formula; system; method; remark; result
(101) surface of α-cristobalite SiO2 with a single-silanol density of 4.9 nm⁻²; etch step (*NH)Si(CH3)3 + HCl(g) → *NH2 + SiCl(CH3)3(g) (HCl breaking the last Si-N back bond), 1.63 nm² cell; HSE06-D3(BJ)//r2SCAN+rVV10 with a ωB97M-V cluster correction; "r2SCAN+rVV10 missed its lab check on barriers; a higher saddle may lie on the way; the saddle covers only a later part of the step"; "activation barrier (from the adsorbed state) 1.06 eV; transition-state energy (relative to the separated reactants) 0.22 eV"
H/Si(001)-(2×1), H-covered everywhere but the reaction site; reaction SiF4(g) → SiF3* + F* (dissociative adsorption) at neighbouring atoms of two dimers in one row (bare Si and bare Si), 2.36 nm² cell; rev-vdW-DF2//r2SCAN+rVV10; r2SCAN+rVV10 missed its lab check on barriers; "activation barrier (from the adsorbed state) 0.23 eV; transition-state energy (relative to the separated reactants) 0.02 eV; reverse barrier 2.13 eV; overall barrier (largest rise from any state to a later one) 0.23 eV"